[HSE06+D3] LaHI2 (R3m, No. 160) (remark: without LO-TO splitting): highest phonon wavenumber at q = 0 (without LO–TO splitting) = 887 cm^-1
[WC] SnGaZr4N2 (P-6m2, No. 187) (remark: doubtful: it includes the strain energy of another functional's geometry): enthalpy of formation = -1.27 eV atom⁻¹